Simulation summary

| formula | symmetry | case | functional | remark | result |
|---|---|---|---|---|---|
| diamond-cubic Ge | Fd-3m | Al on Ge's site next to interstitial F, at the measured lattice, charge 0, C1 but nearly Cs symmetry, local vibrational mode: the highest of 4, shared by the defect's Al and F | r2SCAN | the cell may be too small | fraction of the mode's kinetic energy localized on the defect's F atom 0.73; fraction of the mode's kinetic energy localized on the defect's Al atom 0.26; angle between ⟨111⟩ and the displacement of the defect F atom 7 ° |
| GaN | - | As_N-P_N, charge 0, C1 symmetry, local vibrational mode: the 3rd highest of 3, mainly a stretch of Ga-P, in a phonon gap | r2SCAN | - | fraction of the mode's kinetic energy localized on the defect's P atom 0.74; kinetic energy fraction of the mode localized on a Ga neighbor at 2.19 Å from the defect P 0.15; kinetic energy fraction of the mode localized on a Ga neighbor at 2.18 Å from the defect P 0.05; kinetic energy fraction of the mode localized on a Ga neighbor at 2.20 Å from the defect P 0.03; angle between the c axis and the displacement of the defect P atom 88 ° |
| α-quartz GeO₂ | P3₁21 | F_O-Si_Ge, charge +1, C1 symmetry, local vibrational mode: the 9th highest of 9, in a phonon gap | r2SCAN | may lie within the host's longitudinal optical band | KE(O)/KE(mode) for O at 1.62 Å from defect Si (maximum over 3 such atoms) 0.21; fraction of the mode's kinetic energy localized on the defect's F atom 0.12; fraction of the mode's kinetic energy localized on the defect's Si atom 0.09; modal KE fraction (nearby Ge, maximum of 3 values) 0.07; proportion of the vibrational mode's kinetic energy carried by an O neighbour 1.62 Å away from the Si of the defect (2nd greatest share of 3 such neighbours) 0.05; squared amplitude of the normalised mass-weighted eigenvector on a nearby Ge atom (2nd largest value among 3 such atoms) 0.04 |
| 2H-WSe₂ | P6₃/mmc | P_Se-V_Se, 2H polytype, at the measured lattice, charge -1, C1 symmetry, local vibrational mode: the highest of 3 | r2SCAN | - | fraction of the mode's kinetic energy localized on the defect's P atom 0.88; kinetic energy fraction of the mode localized on a W neighbor at 2.41 Å from the defect P 0.07; kinetic energy fraction of the mode localized on a W neighbor at 2.42 Å from the defect P 0.02; angle between the c axis and the displacement of the defect P atom 21 ° |
| CuAu-I ordered InGaAs₂ | - | Hᵢ-Hᵢ, In and Ga in alternate (001) planes (the real alloy is mostly random), charge 0, Cs symmetry, local vibrational mode: the 4th highest of 4, mainly a rattling of the whole H2 molecule | r2SCAN | - | E_kin(atom)/E_kin(mode) for the other of the two H atoms in the defect 0.49; proportion of the vibrational mode's kinetic energy carried by one atom of the defect's hydrogen pair 0.49; vibration angle from the c-axis for the other defect H atom 20 ° |
| GaP | - | O_P-Hᵢ, charge +2, Cs symmetry, local vibrational mode: the 4th highest of 4, in a phonon gap | r2SCAN | - | fraction of the mode's kinetic energy localized on the defect's O atom 0.61; fraction of the mode's kinetic energy on a Ga atom 2.06 Å from the defect's O atom (larger fraction of 2 such atoms) 0.09; lower of the kinetic energy distribution (KED) fractions for the 2 gallium atoms 2.06 Å from the defect's oxygen 0.08; angle between ⟨100⟩ and the displacement of the defect O atom 13 ° |
| CdTe | - | Cl_Te-In_Cd, charge 0, C3v symmetry, local vibrational mode: the only one, 2-fold degenerate | r2SCAN | may lie within the host's longitudinal optical band | fraction of the mode's kinetic energy on a Cd atom 2.75 Å from the defect's Cl atom (3rd largest fraction among 3 such atoms) 0.10 |
| zinc-blende ZnS | F-43m | Cl on S's site next to interstitial H, charge 0, C2v symmetry, local vibrational mode: the highest of 4, an asymmetric Zn-H-Zn stretch | r2SCAN | - | fraction of the mode's kinetic energy localized on the defect's H atom 0.99; angle between ⟨110⟩ and the displacement of the defect H atom 0 ° |
| hexagonal La2O3 | P-3m1 | F on O's site next to Si on La's site, charge 0, at a 4-fold site of O, C1 but nearly Cs symmetry, local vibrational mode: the highest of 2 | r2SCAN | - | mode kinetic energy fraction on O at 1.73 Å from the defect Si atom (higher value of 2 such neighbors) 0.32; fractional contribution to the mode's kinetic energy from the smaller contributor of 2 oxygen atoms 1.73 Å from the defect's silicon 0.29; fraction of the mode's kinetic energy localized on the defect's Si atom 0.28; squared amplitude of the normalised mass-weighted eigenvector on one O atom at a distance of 1.80 Å from the defect Si 0.04; angle between the c axis and the displacement of the defect Si atom 26 ° |
| 4H-SiC | - | Al_Si-Cᵢ, 4H polytype, charge +3, Cs symmetry, local vibrational mode: the 2nd highest of 7 found about its light atoms, mostly of atoms other than the defect's C and Al | r2SCAN | further local modes may be missing | proportion of the vibrational mode's kinetic energy localised on one carbon atom 1.35 Å from the defect's carbon 0.52; proportion of the vibrational mode's kinetic energy localised on one carbon atom 1.32 Å from the defect's carbon 0.44 |
| monoclinic ZrO₂ | - | Si_Zr-Fᵢ, charge -1, C1 symmetry, local vibrational mode: the highest of 4, shared by the defect's Si and F | r2SCAN | - | fraction of the mode's kinetic energy localized on the defect's Si atom 0.46; fraction of the mode's kinetic energy localized on the defect's F atom 0.31; squared amplitude of the normalised mass-weighted eigenvector on one O atom at a distance of 1.60 Å from the defect Si 0.19; squared amplitude of the normalised mass-weighted eigenvector on one O atom at a distance of 1.62 Å from the defect Si 0.02 |
| ZrSiO₄ | I4₁/amd | P_Si-Hᵢ, charge 0, Cs symmetry, local vibrational mode: the 4th highest of 5, in a phonon gap | r2SCAN | - | fraction of the mode's kinetic energy localized on the defect's P atom 0.35; mode kinetic energy fraction on O at 1.61 Å from the defect P atom (higher value of 2 such neighbors) 0.18; fractional contribution to the mode's kinetic energy from the smaller contributor of 2 oxygen atoms 1.61 Å from the defect's phosphorus 0.17; fraction of the mode's kinetic energy localized on the defect's H atom 0.04; angle between the c axis and the displacement of the defect P atom 90 ° |